Simulation summary

PET-MAD-S 1.6+D3(BJ) (machine-learned potential) gives SrPbTi2O6 (P4/mmm) (P4/mmm-type order, 33% pairs of dissimilar atoms) (remark: doubtful: the cell's symmetry or starting geometry may have kept it from a lower structure) a volume of 11.9 Å³ per atom.